{"formula": "bare p(2x2) Si(100) slab with buckled Si–Si dimers", "case": "band of the N-C stretch of CH2 bonded to C and N (mixed with the N-C stretch of CH3 bonded to N; the higher in wavenumber of 2 such; 2 modes per cell) at the reacting site after the step Hf(NEtMe)4 → Hf(NEtMe)3* + NEtMe*, lateral cell size 1.2 nm²", "xc": "r2SCAN+rVV10", "remark": "not checked against measurements; this method's intensities are noisy on Si and Ge, and weak ones by twofold or more; the product may have lower forms", "IR intensity per cell with the field normal to the surface [km/mol]": 24}
{"formula": "amorphous SiO2 with 4.1 OH/nm²", "case": "band of the antisymmetric C-H stretch of CH3 bonded to C (5 modes per cell) at the reacting site before the step O-H* + O-Hf(NEtMe)3* → (O)2Hf(NEtMe)2* + HNEtMe (earlier: Hf(NEtMe)4 binds at O-H and loses NEtMe as HNEtMe), lateral cell size 1.5 nm²", "xc": "rev-vdW-DF2", "remark": "not checked against measurements; one small patch, and a learned potential made the glass", "IR intensity per cell with the field normal to the surface [km/mol]": 32}